Simulation summary

Formula, Space group, Case, Method, Remark, Result
GdIr, Cmcm, (010)-oriented surface, r2SCAN, "on (010), O next to Gd, H to Gd and Ir", r2SCAN H2O* dissociation barrier 0.05 eV; energy of the H2O dissociation transition state with the r2SCAN functional -0.806 eV
CuIn24As7Te24, P1, -, r²SCAN+rVV10, -, ΔHf -0.35 eV/atom
La6Ir3Ga, Amm2, -, r2SCAN, -, crystallographic density Dx 9.22 g cm⁻³; energy relative to the most stable decomposition products 103 meV per atom; cohesive energy Ec 5.40 eV/atom; electronic DOS g(EF) 0.90 per eV per atom
Mo2CuP, C2/m, -, r2SCAN, -, incompressibility 244 GPa